{"compound": "trigonal silver fulminate (AgNCO)", "space_group": "R-3", "system": "Hg substituting for Ag, 1 in 6", "method": "r2SCAN-L", "computed widest gap near the Fermi level [eV]": 2.283, "computed gap between filled and empty levels [eV]": 0.000}